{"compound": "Zn₄SeS₃", "space_group": "P-43m, #215", "system": "Ru interstitial (Ruᵢ), an ordered alloy", "method": "r²SCAN", "closest ruthenium–sulfur distance, charge state +2 [Å]": 2.60, "closest ruthenium–zinc distance, charge state +1 [Å]": 2.59, "closest ruthenium–zinc distance, charge state 0 [Å]": 2.53, "closest ruthenium–sulfur distance, charge state -1 [Å]": 2.30}